With harmonic transition-state theory on optB88-vdW//rev-vdW-DF2, we obtain for the reaction Rh(EtCp)(cod)* → Rh(EtCp)* + cod* on Rh(111) precovered with 10.2 H per nm² (1.57 nm² cell, cod: 1,5-cyclooctadiene) (remark: the same calculation in rev-vdW-DF2 missed its lab check on clean surfaces' barriers; any barrier to entering the layer is left out; DFT didn't follow the whole path; may be too fast, as any rise to the separated fragments isn't counted) a log10 of the reaction probability per collision from the gas (300 °C, if the layer doesn't block it) of -2.9. With harmonic transition-state theory on rev-vdW-DF2, we obtain for NH3* → NH2* + H*, Ru(0001), 1.9 Me-amd nm⁻² precoverage (1.59 nm² cell, Me-amd: N,N'-dimethylacetamidinate) (remark: this method missed its lab check on clean surfaces' barriers; any barrier to entering the layer is left out) a log10 of the reaction probability per collision from the gas (300 °C, if the layer doesn't block it) of -5.1. Calculations on the elementary step Si3H8* → SiH3SiHSiH3* + H* on the Si termination of Mo3Si(110) at 14.8 nm⁻² F precoverage (1.35 nm² surface supercell) with harmonic transition-state theory on rev-vdW-DF2 (remark: this method missed its lab check on clean surfaces' barriers; the surface itself rearranges; counts from the reactant's rearranged layer; may include a further rebuilding of the surface) yield a log10 of the reaction probability per collision from the gas (300 °C, if the layer doesn't block it) of -11.9. Calculations on the reaction HCOOH* → HCOO* + H* on Mo(321) precovered with 7.2 Cl per nm² (1.11 nm² cell) with harmonic transition-state theory on rev-vdW-DF2 (remark: this method missed its lab check on clean surfaces' barriers; any barrier to entering the layer is left out) yield a log10 of the reaction probability per collision from the gas (300 °C, if the layer doesn't block it) of 0.0. With harmonic transition-state theory on rev-vdW-DF2, we obtain for the bond-breaking step Ir(CH2CHCH2)(CO)3* → Ir(CH2CHCH)(CO)3* + H* on oxygen-precovered iridium (211), 7.7 O nm⁻² (1.82 nm² surface supercell) (remark: this method missed its lab check on clean surfaces' barriers; a lower path, on which other bonds change too, may exist; the path may rise further; only an estimate, as no saddle converged; may be too fast, as any rise to the separated fragments isn't counted) a log10 of the reaction probability per collision from the gas (300 °C, if the layer doesn't block it) of 0.0. With harmonic transition-state theory on RPBE//rev-vdW-DF2, we obtain for the surface reaction SiH2I2* → SiHI2* + H* over PtSi(011), Si-terminated, axes b < a < c, with a preadsorbed I density of 6.3 per nm² (1.58 nm² surface supercell) a log10 of the reaction probability per collision from the gas (300 °C, if the layer doesn't block it) of -35.6. With harmonic transition-state theory on r²SCAN+rVV10//rev-vdW-DF2, we obtain for the reaction Ni(iPr-dad)2* → Ni(CH3CH(CH3)NCHCHNC(CH3)CH3)(iPr-dad)* + H* on Ni/Si-terminated NiSi(111) precovered with 3.9 I per nm² (1.54 nm² cell, iPr-dad: 1,4-diisopropyl-1,4-diazabutadiene) (remark: the same calculation in rev-vdW-DF2 missed its lab check on clean surfaces' barriers; any barrier to entering the layer is left out; may be too fast, as any rise to the separated fragments isn't counted) a log10 of the reaction probability per collision from the gas (300 °C, if the layer doesn't block it) of -0.1. Calculations on the reaction AlCl* → Al* + Cl* on Al/Rh-terminated RhAl(110) precovered with 8.9 O per nm² (1.01 nm² surface supercell) with harmonic transition-state theory on RPBE//rev-vdW-DF2 (remark: the saddle has no imaginary mode on a rigid slab; the surface itself rearranges; the layer rearranges into a higher form than its reference, and a lower one may exist; may include a further rebuilding of the surface; any barrier to entering the layer is left out) yield a log10 of the reaction probability per collision from the gas (300 °C, if the layer doesn't block it) of 0.0. With harmonic transition-state theory on RPBE//rev-vdW-DF2, we obtain for the reaction SiH3Cl* → SiH2Cl* + H* on Si-terminated IrSi(011) (axes b < a < c) precovered with 4.4 PF3 per nm² (1.57 nm² surface supercell) (remark: any barrier to entering the layer is left out) a log10 of the reaction probability per collision from the gas (300 °C, if the layer doesn't block it) of -13.0. With harmonic transition-state theory on RPBE//rev-vdW-DF2, we obtain for the reaction Cu(P(CH3)3)(acac)* → Cu(acac)* + P(CH3)3* on Al-terminated θ-CuAl2(001) precovered with 2.7 CH3CH(CH2)CH3 per nm² (1.83 nm² cell, acac: acetylacetonate) (remark: the saddle has no imaginary mode on a rigid slab; the surface itself rearranges; the search may have missed a lower arrangement of the layer; may be too fast, as any rise to the separated fragments isn't counted; further bonds break past the saddle) a log10 of the reaction probability per collision from the gas (300 °C, if the layer doesn't block it) of -18.1. With harmonic transition-state theory on RPBE//rev-vdW-DF2, we obtain for the reaction Al(C2H5)3* → Al(C2H5)2* + C2H5* on Al-terminated RuAl(100) precovered with 5.6 Cl per nm² (1.07 nm² cell) (remark: the search may have missed a lower arrangement of the layer; any barrier to entering the layer is left out; may be too fast, as any rise to the separated fragments isn't counted) a log10 of the reaction probability per collision from the gas (300 °C, if the layer doesn't block it) of -7.5. Calculations on Co(CO)3(NO)(ads) → Co(CO)2(NO)(ads) + CO(ads) on CoSi(100) (Co/Si termination, Co precoverage 20.5 nm⁻²) (1.17 nm² surface supercell) with harmonic transition-state theory on RPBE//rev-vdW-DF2 (remark: may be too fast, as any rise to the separated fragments isn't counted) yield a log10 of the reaction probability per collision from the gas (300 °C) of 0.0. Calculations on the reaction RhCl3* → RhCl2* + Cl* on Si-terminated MnP-type RhSi(011) (axes b < a < c) precovered with 20.2 Rh per nm² (1.58 nm² surface supercell) with harmonic transition-state theory on RPBE//rev-vdW-DF2 (remark: the saddle is mainly another motion than the bond's breaking; may be too fast, as any rise to the separated fragments isn't counted) yield a log10 of the reaction probability per collision from the gas (300 °C) of 0.0. With harmonic transition-state theory on RPBE//rev-vdW-DF2, we obtain for the elementary step Si2Cl6* → SiCl2SiCl3* + Cl* on the Si termination of TaSi2(10-12) at 5.2 nm⁻² I precoverage (1.53 nm² surface supercell) (remark: the saddle has no imaginary mode on a rigid slab; may be too fast, as any rise to the separated fragments isn't counted) a log10 of the reaction probability per collision from the gas (300 °C, if the layer doesn't block it) of -30.1. Calculations on the reaction Ti(N(CH3)2)2Cl2* → Ti(N(CH3)2)Cl2* + N(CH3)2* on Si-terminated C54-TiSi2(111) precovered with 3.7 N(CH3)2 per nm² (1.36 nm² surface supercell) with harmonic transition-state theory on RPBE//rev-vdW-DF2 (remark: the barrier may be too high, as the path starts above the reactants' lowest state; the layer rearranges into a higher form than its reference, and a lower one may exist; may be too fast, as any rise to the separated fragments isn't counted) yield a log10 of the reaction probability per collision from the gas (300 °C, if the layer doesn't block it) of -53.3. Calculations on the reaction AlH(CH3)2* → AlH(CH3)* + CH3* on Al/Ni-terminated NiAl(110) precovered with 3.7 (Cp) per nm² (1.64 nm² surface supercell) with harmonic transition-state theory on optB88-vdW//rev-vdW-DF2 (remark: the same calculation in rev-vdW-DF2 missed its lab check on clean surfaces' barriers; the barrier may be far too high, as the path may not begin at the reactant's lowest pose; any barrier to entering the layer is left out) yield a log10 of the reaction probability per collision from the gas (300 °C, if the layer doesn't block it) of -2.0.